Calculations on CoNi5Al9 (R3, rhombohedral) with r2SCAN meta-GGA yield a formation energy per atom of -0.61 eV atom⁻¹.
With PET-OMAD-S (machine-learned potential), we obtain for Sc3Se2S2 (C2/m, monoclinic) a formation energy per atom of -1.90 eV atom⁻¹.